Simulation summary

[PBE0-D3(BJ)//ωB97X-D3(BJ)] the gas-phase dissociative ionization e⁻ + PS2 → PS⁺ + S + 2 e⁻ (remark: not checked against measurements): thermodynamic threshold (T = 0 K) = 11.46 eV
[ωB97M-V//ωB97X-D3(BJ)] the gas-phase dissociative electron attachment e⁻ + SiBr2I → SiBr2 + I⁻ (remark: not checked against measurements): thermodynamic threshold (T = 0 K) = -1.68 eV
[PBE0-D3(BJ)//ωB97X-D3(BJ)] the gas-phase ion-pair formation e⁻ + NFCl2 → NFCl⁺ + Cl⁻ + e⁻ (remark: not checked against measurements): thermodynamic threshold (T = 0 K) = 8.69 eV
[r2SCAN-D4//ωB97X-D3(BJ)] the gas-phase dissociative ionization e⁻ + TaCl2Br → TaClBr + Cl⁺ + 2 e⁻ (remark: not checked against measurements; a ground state's spin is unsure): thermodynamic threshold (T = 0 K) = 17.84 eV